With r²SCAN, we obtain for Zr4Co3Ge (zirconium cobalt germanide) in #6 a Curie–Weiss temperature of -364 K.
With r²SCAN+U, we obtain for the Eu-Cu compound EuCu2 in #74 a Curie–Weiss temperature of 27 K.
With r²SCAN, we obtain for Sr2Mn2O4Te in #62 a Curie–Weiss temperature of -442 K.
Calculations on Cs2CuPdCl6 in I4/mmm with r²SCAN yield a Curie–Weiss temperature of 51 K.
With r²SCAN, we obtain for Li2FeCrO4 (lithium iron chromium oxide) in #2 a Curie–Weiss temperature of -228 K.
Calculations on Ba4ScRu3O12 (barium scandium ruthenium oxide) in #166 with r²SCAN yield a Curie–Weiss temperature of -353 K.
With r²SCAN, we obtain for the La-Zr-Co compound LaZr2Co2 in #139 (remark: The state that began with all its spins parallel has lost its moments, and lies 2.3 meV per spin above this order in r2SCAN, which is far less than parallel spins do in the model. So its spins don't follow the model, and none of these values can be relied on) a Curie–Weiss temperature of -24 K.
With r²SCAN, we obtain for the V-W-Pt compound VWPt2 in #65 a Curie–Weiss temperature of -5.6 K and a slowest magnon speed of 39 km s⁻¹.
Calculations on the Y-Co-Rh-Zn compound Y2CoRhZn in #44 with r²SCAN yield a Curie–Weiss temperature of -32 K.
Calculations on Ba4LaRu3O12 (barium lanthanum ruthenium oxide) in #8 with r²SCAN yield a Curie–Weiss temperature of -326 K.
With r²SCAN, we obtain for florenskyite (TiFeP) a Curie–Weiss temperature of 255 K.
With r²SCAN, we obtain for Ca5Mn8O13 (calcium manganese oxide) in #160 a Curie–Weiss temperature of -355 K.
With r²SCAN, we obtain for Cu6MgO8 (copper magnesium oxide) in #225 a Curie–Weiss temperature of 32 K.
With r²SCAN, we obtain for Ti6IrSn in Pm-3 a Curie–Weiss temperature of 28 K.
Calculations on MnCrVO4 (manganese chromium vanadium oxide) in #74 with r²SCAN yield a Curie–Weiss temperature of -201 K.
With r²SCAN, we obtain for the Ti-Mn compound TiMn2 in #194 a Curie–Weiss temperature of -289 K.